surface of amorphous HfO₂, initially bare, with 7.5 HCl per nm² added, recoil ejection of H2O from the surface, kick along the outward normal to the group H2O as a whole, which has no covalent bonds to the surface and whose O lies 0.14 Å below the highest atom, 1.19 nm² cell at 0 K / r²SCAN (remark: not checked against measurements; a learned potential made the glass) / energy cost of removing a neutral H₂O group with both fragment and surface held rigid 0.69 eV